Calculated properties

r²SCAN run on ordered Sc₀.₆Ga₀.₄N (I4̄m2, #119) finished: elastic stiffness coefficient c13 = 136.2 GPa, elastic stiffness coefficient c33 = 220.6 GPa, elastic stiffness coefficient c44 = 75.11 GPa, isotropic Poisson ratio (VRH) = 0.336, vL (polycrystal) = 7.506 km/s, transverse elastic wave velocity in the polycrystal = 3.729 km/s
GGA-PBEsol run on PbInScCl₆ (P312, #149), +1% uniaxial strain along [0001] finished: strain energy Es = 0.049 meV/atom, σ_uniaxial (tensile > 0) = 0.088 GPa
SevenNet-0 (machine-learned potential) run on Co₃Fe₂V₂ (R3m, #160) finished: average volume per atom = 11.7 Å³/atom
PBEsol+SOC run on CrNa₃H₆ (C2/m, #12) finished: maximum local spin moment = 2.824 μ_B, largest orbital moment magnitude on any atom = 0.015 μ_B